Calculated properties

We ran r2SCAN on Ta4RuS8 (space group P-3m1) and found that its calculated band gap is 0.00 eV.

When lead titanate (PbTiO3) (space group Amm2) is calculated with GLLB-SC, the calculated band gap is 3.61 eV.